Calculated properties

wurtzite SiGe in P63mc by PBE -> computed VBM–CBM gap 0.37 eV; vs experiment: Si0.5Ge0.5 (alloy, amorphous): optical gap 1.45 eV (film, hydrogenated a-Si,Ge:H, about 50 at.% Ge, glow discharge, Tauc plot)
Sn3Ge4C in P3m1, #156, -1.5% equibiaxial strain in (10-10) by PBE -> average volume per atom 24.3 Å^3/atom
MoSeS in P-3m1, #164, -1.6% equibiaxial strain in (0001) by GFN1-xTB (tight binding) (remark: doubtful: it relaxed to a cell whose proportions differ from the given one's by over 8%) -> conduction-band effective mass 0.82 m0
ordered Sn0.125Si0.875C in P3m1, #156, -1.2% equibiaxial strain in (0001) by PET-MAD-S 1.6 (machine-learned potential) -> average volume per atom 10.8 Å^3/atom
PbSnTe2 in R-3m, #166 by RPBE -> computed VBM–CBM gap 0.50 eV
spinel CdCr2Se4 in Fd-3m by HSE06 -> maximum site-projected spin moment 3.179 Bohr magnetons
B2 TiCu by PW91 (remark: doubtful) -> density of states within about 0.2 eV of the Fermi energy 0.778 states/eV per atom, spin polarization near the Fermi level -3.35 %
rhombohedral KNbO3 by PBEsol -> B_0 128 GPa; vs experiment: KNbO3 (orthorhombic, Amm2): bulk modulus 143 GPa (300 K, isothermal, Murnaghan fit to 12 GPa, high-pressure X-ray diffraction)